First-principles data

Crystal; Space group; System; Functional; Remark; Result
Li₂Ti₇Cr₂O₁₉; C2/m; -; PBE+U; -; "lattice parameter a 12.25 angstrom; b lattice parameter 3.783 angstrom; unit-cell edge length c 15.76 angstrom; cell angle beta (conventional cell) 105.1 deg"
silver dithionate; P2₁/m; -; PBE+D3(BJ); -; electron band mass 0.90 m₀
YScBN₃; P3m1; -; DFT-HSE06; -; calculated minimum direct band gap 2.348 eV
Na2NiAlF7; Imma; -; DFT-PBEsol; doubtful; hole conductivity effective mass (directional harmonic mean) 8.166 m₀
Na₃Ag₃O₂I₂; P4̄m2; -1% (001) biaxial strain; DFT-PBEsol; -; out-of-plane strain normal to (001) 1.067 %
Zn₂SnGeO₆; R3; -; rigid-ion Morse (force field); -; bulk modulus B 165 GPa
ScInGa₂O₆; Cm; -; DFT-PBEsol; -; electron band mass 0.30 m₀
InGaAlAs₃; P3m1; -; SevenNet-l3i5 (machine-learned potential); -; V/N 25.7 Å³ per atom